Calculated properties

PBEsol predicts that SnC in P3m1 has a hole effective mass (harmonic mean over directions) of 0.215 mₑ. MGGAC predicts that YSbO4 in I4_1/amd has a hole effective mass (harmonic mean over directions) of 1.823 mₑ. r²SCAN gives Ca3SiN3 in R-3 a hole effective mass (harmonic mean over directions) of 1.003 mₑ. r²SCAN predicts that NaGeBiTe3 in P3m1 has a hole effective mass (harmonic mean over directions) of 0.464 mₑ. r2SCAN+rVV10 gives C4MnNS5 in C2/c (at 1 GPa) a hole effective mass (harmonic mean over directions) of 1.880 mₑ. LDA gives Cd2HgZnS4 in Pm a hole effective mass (harmonic mean over directions) of 0.225 mₑ. r2SCAN+rVV10 predicts that CH3SiNO in Pnma (on the lattice of CH3GeNO) has a hole effective mass (harmonic mean over directions) of 2.855 mₑ. r2SCAN+rVV10 gives C5H8Te3 in C2/c (at 2 GPa) a hole effective mass (harmonic mean over directions) of 0.750 mₑ. r2SCAN+D3(BJ) gives CdI2-type SiS2 (at 4 GPa) a hole effective mass (harmonic mean over directions) of 0.533 mₑ. PBEsol predicts that BSb in P4_2/mnm has a hole effective mass (harmonic mean over directions) of 0.285 mₑ. LDA gives Ca2Li2STeF2 in P4mm a hole effective mass (harmonic mean over directions) of 0.557 mₑ. PBEsol predicts that InAlWO6 in P-31c has a hole effective mass (harmonic mean over directions) of 1.733 mₑ. AK13 gives ordered Sn2.5Si0.5N4 in R-3m (on the lattice of Sn5GeN8) a hole effective mass (harmonic mean over directions) of 0.947 mₑ. rev-vdW-DF2 gives HgBr2 in Cmc21 (remark: doubtful) a hole effective mass (harmonic mean over directions) of 1.249 mₑ. r2SCAN+D3(BJ) gives C4H9Cl2F3O3PSeSb in P21/c (remark: doubtful: two programs disagree under rVV10) a hole effective mass (harmonic mean over directions) of 3.330 mₑ. PBEsol gives Sr2OPo in P4/nmm a hole effective mass (harmonic mean over directions) of 0.497 mₑ, a G_H of 20.40 GPa, an isotropic Young's modulus in the Voigt–Reuss–Hill (VRH) scheme of 53.07 GPa, an elastic modulus C11 of 73.44 GPa and an elastic modulus C12 of 57.90 GPa. PBEsol predicts that BeCd4S5 in I-4 has a hole effective mass (harmonic mean over directions) of 0.357 mₑ. WC gives 2H-AlN (+1.12% shear strain between [11-20] and [1-100]) a hole effective mass (harmonic mean over directions) of 0.695 mₑ. r²SCAN gives Cd2Zn2Se3Te in C2 (-1% biaxial strain in the (001) plane) (remark: doubtful: the result may have an error that comes from the set-up or the analysis) a hole effective mass (harmonic mean over directions) of 0.255 mₑ. OFR2 gives AgNaIn2Te4 in I-42m a hole effective mass (harmonic mean over directions) of 0.258 mₑ. r²SCAN predicts that Cs2GeCl5Br in I4mm (+3% uniaxial strain along [001]) has a hole effective mass (harmonic mean over directions) of 1.612 mₑ, an elastic strain energy of 0.844 meV/atom and an applied uniaxial stress (σ > 0 for tension) of 0.360 GPa. rVV10 predicts that C6H9N3S2 in P2_1 (+3% biaxial strain in the (001) plane, other dimensions held) (remark: doubtful) has a hole effective mass (harmonic mean over directions) of 6.870 mₑ. mBEEF gives Cs2SnCl5Br in I4mm (remark: doubtful) a hole effective mass (harmonic mean over directions) of 1.844 mₑ. r²SCAN predicts that Cu2ZnGeS3Te in P1 (P1 order with 42% unlike pairs) (remark: doubtful: the gap is so narrow that the bands may be inverted) has a hole effective mass (harmonic mean over directions) of 0.438 mₑ.